Calculations on a Ga atom (neighbours O at 1.86, 1.91, 2.02 and 2.05 Å; H at 1.72 Å; nearest metal Zn at 2.63 Å; 1.72 Å from the defect) at an O vacancy holding one H (charge +1; as H on metal; the missing O was bonded to 1 Ga and 3 Zn; nearest metals Ga at 1.9 Å, Zn at 2.1 Å, Zn at 2.7 Å, Zn at 3.3 Å and Zn at 3.4 Å) in amorphous InGaZnO4 of low density (5.53 g/cm³) with HSE06 on r2SCAN geometries (remark: such values missed their lab check; a learned potential made the glass) yield a ⁷¹Ga quadrupole coupling constant (C_Q) of -21.2 MHz and an EFG asymmetry parameter η of 0.38.